Simulation summary

Task: estimate the r2SCAN+rVV10 result for BaYAc2SbTe3 (P4/mmm).
Answer: volume 36.6 Å³/atom

Q: What does r²SCAN give for ZrMg$_{2}$ (P$\bar{3}$m1)?
A: The volume is 23.0 Å³/atom.

Q: What does r²SCAN give for Mn$_{2}$SbTe (P$\bar{6}$m2)?
A: The volume is 23.4 Å³/atom.

Q: What does r²SCAN give for Zr3CoAl5 (P-3m1)?
A: The volume is 17.0 Å³/atom.